Formula & Symmetry & System & Method & Remark & Result \\
\hline
gaseous InH(NH2)2 & - & name: diamidohydridoindium & ωB97X-D3(BJ) & - & stockholder (Hirshfeld) charge on In 0.60 e; Hirshfeld charge q of the H atom bonded only to the central In -0.13 e; Hirshfeld fragment charge of each amide (NH2) ligand -0.24 e \\
cobalt disilicide & Fm3̄m & self-supporting film (orientation (111), thickness 2.97 nm), [12̄1] transport at 300 K, 29-atomic-layer slab with two Si-terminated surfaces, each cleaved 1.53 Å above the underlying Si layer & PBEsol on rescaled r²SCAN geometries & not checked against measurements & ballistic electrical conductance per unit transverse length 29.1 G₀/nm; specific ballistic conductance Gb/A 0.760 ×10¹⁵ S/m²; ballistic G/A as a fraction of the bulk value 0.927; σ/σ_bulk in the constant relaxation time approximation with τ = τ_bulk 0.743 \\